With DFT (r2SCAN), we obtain for the tantalum bromide Ta2Br (space group C2/m, No. 12) a mean distance from the Br site to its 12 nearest neighbours of 3.074 Å.